Computed values

Q: What does r2SCAN+rVV10 give for Se on Te's site in rhombohedral Bi2Te3 in R-3m (on the 3a site with 6 Bi neighbours at a mean 3.27 Å)?
A: The Q_Bader(Se), q = 0 is -0.86 e.